| Crystal | Space group | Case | Method | Remark | Result |
|---|---|---|---|---|---|
| AlN₆Sc₅ | C2/m, no. 12 | +0.5% uniaxial strain along [100] | MACE-MPA-0 (machine-learned potential) | - | elastic strain energy 0.299 meV per atom; uniaxial stress (tension positive) 1.728 GPa |
| GaAl | R-3m | -1.5% biaxial strain in the (10-10) plane | MACE-MPA-0 (machine-learned potential) | - | elastic strain energy 1.984 meV per atom; direction-averaged in-plane stress σip (positive for tension) -1.219 GPa |
| Ni2PAs | P-6m2 | +2% biaxial strain in the (0001) plane | PET-OMAD-S (machine-learned potential) | - | elastic strain energy 7.543 meV per atom; direction-averaged in-plane stress σip (positive for tension) 4.512 GPa |
| Pb2TeS | R-3m | +3% biaxial strain in the (0001) plane, other dimensions held | PET-OMat-S (machine-learned potential) | - | elastic strain energy 15.80 meV per atom; direction-averaged in-plane stress σip (positive for tension) 2.655 GPa |
| B₂Co₃Ni | Fmm2, no. 42 | +1.5% uniaxial strain along [010] | PET-OMat-S (machine-learned potential) | - | elastic strain energy 1.900 meV per atom; uniaxial stress (tension positive) 4.721 GPa |
| CuZr | Pm-3m | +1.5% biaxial strain in the (111) plane | EAM (force field) | - | elastic strain energy 5.491 meV per atom; direction-averaged in-plane stress σip (positive for tension) 3.395 GPa |
| Al₂RuTiW | I4mm, no. 107 | +2% uniaxial strain along [100] | r2SCAN | doubtful | elastic strain energy 1.607 meV per atom |
| cubic F₆Rb₂Si | - | -0.5% uniaxial strain along [001] | PET-OMAD-S (machine-learned potential) | - | elastic strain energy 0.029 meV per atom; uniaxial stress (tension positive) -0.108 GPa |